DFT results

Crystal  Space group  System  Theory  Theoretical largest energy gap near the Fermi level [eV]  Theoretical electronic gap between occupied and empty levels [eV]
monoclinic YSc2In3Se6 (yttrium scandium indium selenide)  C2/m  Zn(In) center (site 1 of 2), 1 in 9  DFT-r2SCAN  0.336  0.000